DFT results

3-atom Nb cluster adsorbed on Si(111) whose top Si atoms each carry one CH3, lowest form found, unreacted with the surface
functional: rev-vdW-DF2
remark: the same calculation in r2SCAN+rVV10 missed its lab check; rests on an intact structure that is metastable against reacting with the surface
formation energy per atom with respect to bulk metal: 3.84 eV

a 3-atom Co cluster on β-Si3N4(10-10) with 4.5 NH2 and 4.5 NH per nm², lowest form found, unreacted with the surface
functional: r²SCAN+rVV10
remark: this method missed its lab check; may include a change of the surface itself; an atom lies within the surface; the flat form isn't level; the reference is hcp Co, though this method puts fcc lower
formation energy per atom with respect to bulk metal: 2.46 eV

4-atom magnesium cluster adsorbed on the α-cristobalite SiO2(101) surface bearing 2.4 trimethylsiloxy and 2.4 OH groups per nm², lowest form found, unreacted with the surface
functional: r²SCAN+rVV10
remark: this method missed its lab check
formation energy per atom with respect to bulk metal: 1.30 eV
cohesive energy per atom of the adsorbed cluster, including its bonding to the surface, vs. free atoms (positive = bound): 0.51 eV

cluster of 5 Ni atoms on a MoTe2 monolayer, lowest form found, unreacted with the surface
functional: DFT (PBEsol)
remark: the same calculation in r2SCAN+rVV10 missed its lab check; an atom lies within the surface; rests on an intact structure that is metastable against reacting with the surface
formation energy per atom with respect to bulk metal: 1.53 eV
cohesive energy per atom of the adsorbed cluster, including its bonding to the surface, vs. free atoms (positive = bound): 3.93 eV